DFT results

In4PbBi3 in I4/mcm, #140 by r²SCAN+rVV10 (remark: metallic, and in good metals electrons carry most of the heat) -> bulk-to-shear modulus ratio 3.97, longitudinal sound velocity 2.58 km/s, sound velocity v_T (shear mode) 1.12 km/s, v_m 1.26 km/s, Debye temp. 122 K, lower limit of lattice thermal conductivity 0.28 W/(m K)
Co2IrAl4 in R-3m, #166 by r²SCAN -> net magnetization 0.0 Bohr magnetons per atom
La4CuGa in P21/m, #11 by r²SCAN -> L* 85, CIE 1976 a* coordinate -1, CIE 1976 b* coordinate 5, colour coordinate C* (CIELAB) 5
CsNa4Br5 in C2/m, #12 by r²SCAN+rVV10 -> m_e*[010] 0.35 m0, effective mass of electrons at an angle of 6° to the normal of the ab plane 0.37 m0, electron effective mass m_e* at 6° from a 0.39 m0
SrBi2F11 in Ibam, #72 by r²SCAN -> visible transmittance T_vis at a film thickness of 10 nm 99 %, spectral width of the indefinite-permittivity range 0.40 eV, ⟨ε_2^inter⟩ (800–2500 nm) 1.0
Pd14CuSn in Amm2, #38 by r²SCAN -> N_4d(E_F) of Pd in states/(eV·Pd atom) 1.20, N_3d(E_F) of Cu in states/(eV·Cu atom) 0.15, N_5s(E_F) of Sn in states/(eV·Sn atom) 0.11, N_5p(E_F) of Sn in states/(eV·Sn atom) 0.26
NiBi4 in P4/nbm by r²SCAN+rVV10 -> N(E_F) 0.49 per eV per atom
Ba3CeAl2O8 in P-3m1, #164 by r²SCAN -> Al–O nearest-neighbor distance 1.71 Å, Ce–O nearest-neighbor distance 2.24 Å, Ba–O nearest-neighbor distance 2.37 Å
FeSb2O4 in P42/mbc by r²SCAN+U -> Fe-site V_zz 18.0 ×10²¹ V/m², quadrupole asymmetry parameter for iron 0.32, Sb-site V_zz -37.9 ×10²¹ V/m², quadrupole asymmetry parameter for antimony 0.14, unsigned quadrupole coupling constant (QCC) of Sb 498 MHz, highest pure quadrupole resonance frequency of antimony 149 MHz
PtAg4Au7 in P-1 by r²SCAN -> DOS at E_F with SOC 0.25 per eV per atom
In4SbTe3 in I4/mmm, #139 by r²SCAN+rVV10 -> formation energy per atom -0.3 eV/atom
C14H10BrNS in P-1, #2 by r²SCAN with spin–orbit coupling -> electronic band gap at the r2SCAN+SOC level 3.50 eV
Te2SO7 in Pmn21, #31 by GW (G0W0 from r²SCAN) -> computed E_gap 5.8 eV
C32H22As2N4O2 in P-1, #2 by r²SCAN+rVV10 -> electron mass parallel to the a-axis 4.7 m0
Ca2Pt3Ga in R-3m, #166 by r²SCAN -> imaginary part of the interband dielectric function at 3 eV 9.2, imaginary part of the interband dielectric function at 5 eV 5.0
AlB2-type UB2 by r²SCAN -> compression modulus 205 GPa [observed: bulk modulus = 216 GPa]
K2Zr2O5 in Pnna by r²SCAN -> hull distance 13 meV per atom, crystal binding energy relative to isolated atoms 6.10 eV/atom, mass density 4.10 g/cm3 [observed: density = 4.08 g/cm³ (β, single crystal, X-ray density)]
Sr3AlGe3 in C2/m by r²SCAN -> ⟨ε_2^inter⟩ (800–2500 nm) 16
Gd2Pd2O5 in P42/m, #84 by HSE -> computed E_gap 3.0 eV
FeIrO4 in P2/c, #13 by HSE -> max abs(m) in Fe atomic spheres 3.96 μ_B, max abs(m) in Ir atomic spheres 0.75 μ_B
KPb2YBr8 in P2/m, #10 by r²SCAN shifted to the HSE06 gap with spin–orbit coupling -> direct-transition absorption onset at α = 1 × 10⁴ cm⁻¹ 3.54 eV, computed absorption threshold measured from the band-gap energy 0.29 eV, direct-transition absorption onset at α = 10 × 10⁴ cm⁻¹ 3.73 eV, absorption coefficient at 589 nm from direct transitions 0.00 per μm, η_max of an ideal 0.5 μm thick solar cell (direct transitions only) 1.1 %
Bi2CuIrO6 in P21/c by r²SCAN (remark: elastically unstable) -> mass density 10.2 g/cm3
SrSb2Se4 in Cmcm, #63 by r²SCAN+rVV10 -> Sb–Se nearest-neighbor distance 2.76 Å, Sr–Se nearest-neighbor distance 3.02 Å
Mg6PdO8 in Fm-3m, #225 by r²SCAN -> pressure derivative of the band gap 3.8 meV/GPa, computed band gap volume deformation potential -0.56 eV, computed a_V (lowest direct gap) -0.56 eV, incompressibility K 147 GPa